Simulation summary

## Ta2NbGe3C6 [P3m1]
DFT (PBEsol) results
enthalpy of formation: 0.34 eV atom⁻¹

## AlAuB2V4 [P-6m2, no. 187], cell parameters taken from V4AuAlC2
DFT (PBEsol) results
calculated bandgap: 0.00 eV

## C3Ge3Si4 [R3m, no. 160]
DFT (r2SCAN) results
average volume per atom: 15.0 Å3/atom

## CdNi6Ta [P4/mmm, no. 123], (001) in-plane biaxial strain of -3%
DFT (r2SCAN) results
reflectance at 589 nm: 65.24 %
optical constant n at 589 nm: 2.649
k at 589 nm: 4.144
optical constant n at 193 nm: 1.197
k at 193 nm: 2.033

## FInO3Se [P-1, no. 2]
SevenNet-l3i5+D3(BJ) (machine-learned potential) results
remark: without LO-TO splitting
top zone-centre optical mode: 825 cm⁻¹

## Hf2MoN6Nb3 [Amm2, no. 38]
hybrid DFT (HSE06) results
enthalpy of formation: -1.20 eV atom⁻¹

## BrHILa [P3m1, no. 156]
r2SCAN+D3(BJ) results
calculated lowest direct band-gap energy E_dir: 3.652 eV

## HgLi4P2 [R-3m, no. 166]
HSE06@PBE results
calculated bandgap: 1.14 eV